We ran PBEsol on a defect pair of substitutional Bi and substitutional C in diamond-cubic Ge (Fd-3m, No. 227) (C3v-symmetric defect of charge +1, computed at the measured unit-cell dimensions) and found that its average C–Ge bond length (3 bonds of the defect C, 64-site supercell, single k-point) is 2.069 Å.